Simulation summary

Calculations on the (100) surface plane of CaPbB4C4 in I422 (5.4 Å film) with HSE06@PBE yield an IP of 4.9 eV.
With r2SCAN, we obtain for the (100) surface plane of Cd2ZnTe3 in Imm2 (4.5 Å film) an IP of 5.6 eV.
Calculations on Pb2SnHfO6 in P4mm with PBEsol yield an a of 5.781 angstrom, a length of lattice vector c of 4.161 angstrom, a density of 9.644 g/cm³, an avg. NN distance r_NN of 2.136 angstrom and an average distance from Pb to its 8 nearest neighbors of 2.746 angstrom.
With PBEsol, we obtain for an ultrathin sheet of SnPtSe4 a CBM depth below vacuum of 4.7 eV.
With PBE, we obtain for the (111) surface plane of Co3Au in Pm-3m (6.3 Å film) (remark: doubtful) a spin polarisation near the Fermi level of -77.91 %.
With PBEsol, we obtain for a (0001) film of CrSn2 (about 10 Å thick, with W for the outermost Cr) a vacuum work function of 4.3 eV.
Calculations on a sheet of α-ZrNI in Pmmn (1 layer) with r2SCAN+D3(BJ) yield a harmonic average of the effective mass of holes over crystal directions of 0.333 m0.
With r2SCAN, we obtain for the (001) surface plane of HfZr3O8 in Immm (10.4 Å film) an IP of 7.1 eV.
With PBE, we obtain for zirconium-site vanadium (8-fold site) in Zr3GeO8 in I-42m (1 in 6) (remark: doubtful: it includes the strain energy of another functional's geometry) a ΔE_sub of 4.9 eV.
Calculations on Ti2S2TeSe in Pm with PBE+D3(BJ) yield a V/N of 21 Å^3/atom.
Calculations on Pt2Mo-type VNi2 in Immm with r2SCAN yield a DOS near E_F (about ±0.2 eV) of 0.813 states/eV per atom and an average Fermi velocity of 3.651 10⁵ m/s.
With r2SCAN, we obtain for the (11-20) surface plane of InAl3N4 in P3m1 (8.0 Å film) a specific surface energy of 1.9 J/m2.
Calculations on Sn3Se2Te in P-3m1 with r2SCAN yield an a of 4.345 angstrom, a length of lattice vector c of 10.60 angstrom, a density of 6.150 g/cm³, an avg. NN distance r_NN of 3.047 angstrom and a minimum nearest-neighbour distance of 3.024 angstrom.
Calculations on PtPdS4 in P2/m with MACE-MPA-0 (machine-learned potential) (remark: doubtful: it includes the strain energy of another functional's geometry) yield an enthalpy of formation of -0.2 eV atom⁻¹.
Calculations on SiGe in Pmm2 with LDA yield a V/N of 21 Å^3/atom.
Calculations on the (010) surface of ScGa2Al3N6 in C2/m (8.9 Å film) with RPBE yield a CBM depth below vacuum of 4.4 eV.
Calculations on Hf2SiGeO8 in Fmm2 with PBEsol yield a density of 3.293 g/cm³, an avg. NN distance r_NN of 1.750 angstrom, an a of 5.722 angstrom, a b of 14.99 angstrom, a length of lattice vector c of 13.78 angstrom and an average distance from Si to its 4 nearest neighbors of 1.629 angstrom.
Calculations on the (11-20) surface plane of InAlSb2 in R3m (9.0 Å film) with PBEsol yield an IP of 4.8 eV.
Calculations on the (010) surface plane of BaAg2SnSe4 in I222 (11.1 Å film) with PBEsol yield a theoretical min. direct gap of 0.941 eV.
Calculations on a neutral silicon monovacancy (4-fold site) in Si4N4SO in Cm (30-atom cell) with revTPSS (remark: doubtful) yield a theoretical gap between the highest occupied and lowest unoccupied levels of 0.461 eV.
With PBEsol, we obtain for the (010) surface of CrNiTe2 in Imm2 (17.1 Å film) a vacuum work function of 4.5 eV.
Calculations on the (11-20) surface plane of InAu2Bi in P-6m2 (6.6 Å film) with PBE (remark: doubtful) yield a DOS near E_F (about ±0.2 eV) of 0.567 states/eV per atom.
With PBEsol, we obtain for NbCo2 in R-3m (under +0.5% of biaxial strain in the (111) plane) an a of 4.716 angstrom and a length of lattice vector c of 11.45 angstrom.
Calculations on Ga2NAs in P3m1 with PET-OMat-S (machine-learned potential) yield an enthalpy of formation of -0.1 eV atom⁻¹.